DFT results

omega-zirconium by DFT-r2SCAN → density ρ 6.55 g/cc, decomposition energy ΔEd (compound minus competing phases) 0 meV atom⁻¹, crystal binding energy relative to isolated atoms 5.69 eV/atom, density of states at the Fermi level 0.87 per eV per atom [experiment: density 6.59 g/cm³ (ω); Zr (P63/mmc): cohesive energy 6.31 eV per atom (heat of atomization)]
ScPd5Al2 in I4/mmm by DFT-r2SCAN → density ρ 8.77 g/cc, decomposition energy ΔEd (compound minus competing phases) -47 meV atom⁻¹, crystal binding energy relative to isolated atoms 4.91 eV/atom, density of states at the Fermi level 0.23 per eV per atom